Formula & Symmetry & Case & Functional & Remark & Result \\
\hline
Mn$_2$PtNi$_9$ & P$\bar{3}$m1 & (0001)-oriented surface, 18.4 Å film & r2SCAN meta-GGA & - & near-Fermi-level density of states (DOS, window half-width ≈ 0.2 eV) 0.778 states/eV per atom; largest single-site spin moment (m$_{max}$) 3.914 Bohr magnetons \\
La$_3$Pd$_4$Zn$_4$ & C2/m & lithium on the palladium site (next to 3 La and 6 Zn), 1 in 12 & r2SCAN meta-GGA & - & lattice constant a 8.520 Å; lattice parameter b 14.47 Å; lattice constant c 4.220 Å; mean dopant–neighbour distance over the 9 closest atoms 2.858 Å; per-atom volume change ΔV/V$_0$ 0.331 % \\
V3SiC & Cmcm & P substituting for C, 1 in 6 & GGA-PBEsol & - & substitution energy E$_{sub}$ 1.64 eV \\
SrCa$_2$Zn$_2$ & Cmmm & (100)-oriented surface, 6.6 Å film & HSE06 hybrid DFT & - & vacuum work function 2.66 eV \\
Ca$_3$STe$_2$ & P$\bar{3}$m1 & (11$\bar{2}$0)-oriented surface, 4.3 Å film & HSE06 hybrid DFT & - & calculated lowest direct band-gap energy E$_{dir}$ 3.107 eV \\
LaRhNP & P4/nmm & (100)-oriented surface, 3.9 Å film & mBEEF & - & VBM depth below vacuum 3.10 eV \\
Ta2VO6 & P42/mnm & Re substituting for Ta, 1 in 8 & r2SCAN meta-GGA & not the ground state & lattice constant a 4.762 Å; lattice constant c 9.033 Å; per-atom volume change ΔV/V$_0$ -1.259 % \\
D022 VAl$_3$ & - & palladium on the vanadium site, 1 in 9 & r²SCAN+SOC & - & substitution energy E$_{sub}$ 0.24 eV \\
Fe$_3$Pt$_4$Ni$_2$ & C2/m & (100)-oriented surface, 3.9 Å film & HSE06 hybrid DFT & doubtful: it includes the strain energy of another functional's geometry & surface energy 1.82 J m⁻² \\
Mg$_2$Zn$_5$S$_7$ & R3m & neutral magnesium vacancy defect (site 2 of 2), 42-atom cell & r2SCAN meta-GGA & doubtful: the moment doesn't fit the electron count, so bands are partly filled on this k-mesh & net spin magnetisation per cell 1.854 Bohr magnetons; largest single-site spin moment (m$_{max}$) 0.355 Bohr magnetons \\
CoSn$_4$ & P4/nbm & (100)-oriented surface, 12.4 Å film & HSE06 hybrid DFT & - & vacuum work function 4.17 eV \\
La2PoTe & P4/mmm & - & rev-vdW-DF2 & - & bulk modulus 55 GPa \\
Ca$_2$ZnSn & P4/mmm & neutral tin-on-zinc antisite, 32-atom cell & r2SCAN meta-GGA & - & near-Fermi-level density of states (DOS, window half-width ≈ 0.4 eV) 0.401 states/eV per atom \\
FrCdI$_3$ & C2/m & (001)-oriented surface, 12.2 Å film & HSE06 hybrid DFT & - & surface energy 0.04 J m⁻² \\
SbTeCl & P3m1 & neutral interstitial tellurium, 27-atom cell, from the pure elements & r²SCAN+D3(BJ) & doubtful & ΔE$_f$ 1.83 eV \\
Ba2MgGa4Al3 & C222 & - & r2SCAN meta-GGA & - & lattice constant a 6.459 Å; lattice parameter b 6.503 Å; lattice constant c 11.13 Å \\